Calculated properties

At the PET-MAD-S 1.6 (machine-learned potential) level, Ta$_{4}$Se$_{3}$S$_{5}$ [Cm] (remark: doubtful: it includes the strain energy of another functional's geometry) shows an energy of mixing from TaS2 and TaSe2 in the R-3m structure of 1.787 meV/atom.